DFT results

compound  symmetry  case  method  result  experimental value
orthorhombic BCo2HoSi  Cmcm, orthorhombic  -  PBE  cell length a 3.798 Å; b 10.45 Å; c-axis lattice parameter 6.744 Å  -
hexagonal LiSbZn  P63mc, hexagonal  6 GPa  r²SCAN  cell length a 4.294 Å; c-axis lattice parameter 6.915 Å; mass density 5.838 g/cm³; ⟨dNN⟩ 2.647 Å; shortest Sb nearest-neighbour distance 2.607 Å; largest Sb–ligand distance in the first coordination shell 3.148 Å  LiSbZn (GaGeLi type, P63mc) at ambient pressure: a = 4.431, c = 7.157 Å (diffractometer), density = 5.222 g/cm³